Bi6O8Se (R-3, rhombohedral)
functional: MACE-MPA-0 (machine-learned potential)
formation enthalpy: -1.25 eV/atom

Y5AgSe8 (I-4, tetragonal)
functional: DFT-PBEsol
formation enthalpy: -1.69 eV/atom